Computed values

crystal; space group; system; theory; substitution energy [eV]
YSi2NbO8; I-4, No. 82; substitutional F on the O site (FO) (site 1 of 2), 1/16 substitution; SevenNet-0 (machine-learned potential); -0.5